Crystal, Space group, Case, Method, Result
ScNiZn4, P-6m2, -, DFT-PBEsol, "resistivity times mean free path, ρλ (in the basal plane) 15.97 10⁻¹⁶ Ω m²; resistivity times mean free path, ρλ (along c) 10.52 10⁻¹⁶ Ω m²; Poisson's ratio (Hill average) 0.280; longitudinal speed of sound in a polycrystal 5.273 km/s; transverse speed of sound in a polycrystal 2.916 km/s; elastic Debye temperature 396.1 K"
MoRu, P-6m2, -, optB88-vdW, "resistivity times mean free path, ρλ (in the basal plane) 5.378 10⁻¹⁶ Ω m²; resistivity times mean free path, ρλ (along c) 7.102 10⁻¹⁶ Ω m²"
Zr2LiAu, P4/mmm, -, DFT-PBEsol, "resistivity times mean free path, ρλ (in the basal plane) 6.998 10⁻¹⁶ Ω m²; resistivity times mean free path, ρλ (along c) 9.309 10⁻¹⁶ Ω m²"
Ti2V, P-3m1, -, DFT (r2SCAN), "resistivity times mean free path, ρλ (in the basal plane) 7.431 10⁻¹⁶ Ω m²; resistivity times mean free path, ρλ (along c) 5.120 10⁻¹⁶ Ω m²"
bct In, -, uniaxially strained by -1% along [001], DFT (r2SCAN), "resistivity times mean free path, ρλ (in the basal plane) 7.574 10⁻¹⁶ Ω m²; resistivity times mean free path, ρλ (along c) 6.719 10⁻¹⁶ Ω m²"
AuAs, I4/mmm, -, DFT-PBEsol, "resistivity times mean free path, ρλ (in the basal plane) 7.125 10⁻¹⁶ Ω m²; resistivity times mean free path, ρλ (along c) 18.70 10⁻¹⁶ Ω m²"
YNiCu, P-6m2, -, DFT (r2SCAN), "resistivity times mean free path, ρλ (in the basal plane) 10.28 10⁻¹⁶ Ω m²; resistivity times mean free path, ρλ (along c) 13.36 10⁻¹⁶ Ω m²"
TiIrCu2, P4/mmm, -, DFT (r2SCAN), "resistivity times mean free path, ρλ (in the basal plane) 8.139 10⁻¹⁶ Ω m²; resistivity times mean free path, ρλ (along c) 23.30 10⁻¹⁶ Ω m²"
SrMg2InGe, I4mm, -, DFT-PBEsol, "resistivity times mean free path, ρλ (in the basal plane) 18.59 10⁻¹⁶ Ω m²; resistivity times mean free path, ρλ (along c) 42.32 10⁻¹⁶ Ω m²; Poisson's ratio (Hill average) 0.211; longitudinal speed of sound in a polycrystal 4.467 km/s; transverse speed of sound in a polycrystal 2.704 km/s; elastic Debye temperature 304.2 K"
YCuAu2, I4/mmm, -, DFT (r2SCAN), "resistivity times mean free path, ρλ (in the basal plane) 9.681 10⁻¹⁶ Ω m²; resistivity times mean free path, ρλ (along c) 9.785 10⁻¹⁶ Ω m²"
LaAgIn3, I4mm, -, DFT-PBEsol, "resistivity times mean free path, ρλ (in the basal plane) 23.95 10⁻¹⁶ Ω m²; resistivity times mean free path, ρλ (along c) 75.50 10⁻¹⁶ Ω m²; Poisson's ratio (Hill average) 0.311; longitudinal speed of sound in a polycrystal 3.684 km/s; transverse speed of sound in a polycrystal 1.931 km/s; elastic Debye temperature 220.5 K"
TiN, -, +1% biaxial strain parallel to (001), optPBE-vdW, "resistivity times mean free path, ρλ (in the basal plane) 6.258 10⁻¹⁶ Ω m²; resistivity times mean free path, ρλ (along c) 6.074 10⁻¹⁶ Ω m²; energy relative to the unstrained cell 3.708 meV/atom; mean in-plane stress, positive in tension 6.132 GPa"
PtAl3, P-3m1, using the CuAl3 cell parameters, SG4, "resistivity times mean free path, ρλ (in the basal plane) 9.610 10⁻¹⁶ Ω m²; resistivity times mean free path, ρλ (along c) 6.703 10⁻¹⁶ Ω m²"
MgNb2Rh3, P4/mmm, -, DFT-PBEsol, "resistivity times mean free path, ρλ (in the basal plane) 6.801 10⁻¹⁶ Ω m²; resistivity times mean free path, ρλ (along c) 10.88 10⁻¹⁶ Ω m²; Poisson's ratio (Hill average) 0.328; longitudinal speed of sound in a polycrystal 5.359 km/s; transverse speed of sound in a polycrystal 2.714 km/s; elastic Debye temperature 365.8 K"
Mo2Si, P-3m1, -, DFT (r2SCAN), "resistivity times mean free path, ρλ (in the basal plane) 9.196 10⁻¹⁶ Ω m²; resistivity times mean free path, ρλ (along c) 5.845 10⁻¹⁶ Ω m²"
TaAl, P-6m2, -, DFT-PBEsol, "resistivity times mean free path, ρλ (in the basal plane) 8.136 10⁻¹⁶ Ω m²; resistivity times mean free path, ρλ (along c) 23.54 10⁻¹⁶ Ω m²"